DFT results

With r2SCAN, we obtain for MgScAu₄Zn₂ (space group R-3m, No. 166) a unit cell dimension a of 4.574 Å and a c lattice constant of 22.49 Å.

Calculations on a C_N× center (site 3 of 3) in Hf₆CN₅ (space group P2/m, No. 10) (24-atom cell, μ_i = μ_i(pure element)) with PBEsol yield an E_f of 1.47 eV.

Calculations on HfAgZn₁₄ (space group Amm2, No. 38) with PBEsol yield a unit cell dimension a of 8.413 Å, a b of 6.246 Å and a c lattice constant of 9.082 Å.

Calculations on a Mo_Al center in Co₂AlSi₂ (space group P-3m1, No. 164) (substitution level 1/6) with PBEsol yield a substitutional energy of 2.18 eV.

Calculations on K₂HfH₂F₄ (space group Amm2, No. 38) with HSE06 yield a calculated energy band gap of 4.89 eV.

Calculations on CaHgBr₂ (space group R-3m, No. 166) with PBEsol yield a Debye temperature (elastic) of 98.37 K.

Calculations on Ta₂Co (space group I4/mcm, No. 140) with HSE06 yield an average DOS within approximately ±0.4 eV of the Fermi level of 0.655 states/eV per atom.

With EAM (force field), we obtain for the (001) surface of W2Mo13 (space group P-1) (12.8 Å film) (remark: doubtful: a label or description may not fit the structure that was computed) a surface energy σ of 2.90 J/m^2.

With HSE12s, we obtain for a Ga_In× center in ScInGa₂N₄ (space group R-3m, No. 166) (supercell of 32 atoms) a calculated widest gap in the density of states around E_F of 2.800 eV and a calculated E_LUMO − E_HOMO of 2.800 eV.

With r2SCAN, we obtain for Sn2HgBi2 (space group P4/mbm) a unit cell dimension a of 8.774 Å, a c lattice constant of 3.986 Å, a ρ of 9.266 g/cm^3, a ⟨d_NN⟩ of 3.249 Å and a shortest interatomic contact of 3.217 Å.

With GAM, we obtain for a (010) slab of ScHfAu₄ (~9 Å thick ({100} of the parent tetragonal lattice), outermost Au replaced by Ag) a work function Φ of 3.69 eV.

With PBEsol, we obtain for an Al_Zn center in SrAu₃Zn₂ (space group P6/mmm, No. 191) (substitution level 1/12) an average DOS within approximately ±0.4 eV of the Fermi level of 0.403 states/eV per atom.